Computed values

formula	space group	case	functional	remark	result
MnBa2TeO6	Fm-3m	+1.5% (001) biaxial strain, out-of-plane dimension fixed	r²SCAN+rVV10	not the ground state	calculated band gap 0.92 eV
SnSrSc2O6	R3	-	PBEsol	-	formation energy -2.91 eV/atom